{"formula": "one Ga atom on substrate-free graphene with a V6 hole (one C6 ring removed) and one F attached to each of its 6 rim atoms", "xc": "r2SCAN+rVV10", "remark": "not checked against measurements; a trap on the path costs more to leave", "activation energy for penetration of the sheet from the site where it lands [eV]": 0.43}